[r2SCAN] YNiRh2B (space group P4/mmm): Drude plasma frequency = 1.97 eV, rms electron group velocity at E_F = 6.28 ×10⁵ m/s, figure of merit ρ_0λ = 83.0 ×10⁻¹⁶ Ω m², smallest principal plasma frequency = 1.49 eV, maximum plasma frequency = 2.18 eV, product of bulk resistivity and mean free path (ρ_0λ) along the optimal axis = 69.6 ×10⁻¹⁶ Ω m²
[r2SCAN] TaAlB4 (space group P6/mmm): N_5d(E_F) of Ta in states/(eV·Ta atom) = 0.37, N_3p(E_F) of Al in states/(eV·Al atom) = 0.021, N_2p(E_F) of B in states/(eV·B atom) = 0.048
[r2SCAN+rVV10] KTl2VO4 (space group Pmn21): density of states effective mass of holes = 2.4 m_e, N_v at 300 K = 9.4e+19 per cm³, valence-band separation E_v1 − E_v2 = 0.64 eV
[r2SCAN] delafossite PrCuO2: mean net atomic charge of Pr from Bader analysis = 2.21 e, mean net atomic charge of Cu from Bader analysis = 0.52 e, mean net atomic charge of O from Bader analysis = -1.37 e
[r2SCAN+rVV10] RbLiTcCl6 (space group P-31c): effective mass of electrons in the (001) plane = 11 m_e, electron effective mass m_e* along the c direction = 46 m_e
[r2SCAN+rVV10] CdGaSbS (space group R3m): B_0 = 58 GPa
[r2SCAN+rVV10 shifted to the HSE06 gap] Rb2YAcSe4 (space group P2/m): zero-frequency electronic refractive index = 2.20, ε_∞ = 4.86, optical constant n at 589 nm = 2.33, Δn(λ → ∞) = 0.102, double refraction for 589 nm light = 0.140, Abbe's number = 12
[r2SCAN+U] Tl2AgCo3F12 (space group R-3m): magnitude of C_Q(Co) = 162 MHz, highest nuclear quadrupole resonance frequency of cobalt = 34.6 MHz